Calculated properties

crystal; symmetry; case; functional; remark; substitution energy [eV]
CuCoSnS₄; Imma, orthorhombic; Sb(Co) center, 1 in every 4 substituted; PET-OMat-S (machine-learned potential); -; 0.9
zircon lutetium vanadate; -; Pd(V) center, 1 in every 6 substituted; optB88-vdW; doubtful: it includes the strain energy of another functional's geometry; 11.0
tetragonal Fe2B; I4/mcm; As substituting for Fe, 1 in 16; r²SCAN+rVV10; -; 2.6
Fe₃Ge; Pm3̄m, cubic; Pb(Ge) center, 1 in every 8 substituted; r²SCAN+rVV10; -; 2.1
Sc₈C₃Se₃O; R3̄m, rhombohedral; B(C) center, 1 in every 6 substituted; PET-OMAD-S (machine-learned potential); -; 1.1
VW2Ge3Si3; I4mm; In substituting for Ge (next to 1 Ge, 4 Si, 1 V and 4 W), 1 in 12; PBEsol; -; 1.6
ordered In₀.₅Al₀.₅Bi; I4̄2d, tetragonal; Ge(In) center, 1 in every 8 substituted; MS2; doubtful: it includes the strain energy of another functional's geometry; 0.8
L12 Ni₃Fe; Pm3̄m, cubic; Zr(Fe) center, 1 in every 8 substituted; r²SCAN; -; -0.3
ordered BeSn₀.₅Si₀.₅As₂; I4̄, tetragonal; Cu(Be) center (site 2 of 2), 1 in every 10 substituted; r²SCAN+SOC; doubtful: it includes the strain energy of another functional's geometry; 1.1
RbK₄CuO₂Se; P4/mmm, tetragonal; Cs(Rb) center, 1 in every 4 substituted; r²SCAN; -; 0.1
Ir2Cu3Al5; C2/m; Zn substituting for Cu (10-fold site), 1 in 12; r²SCAN+SOC; doubtful: it includes the strain energy of another functional's geometry; 0.1
TaMn₅Al₄; P4/mmm, tetragonal; Cu(Mn) center (site 2 of 3), 1 in every 20 substituted; PBEsol; -; 0.3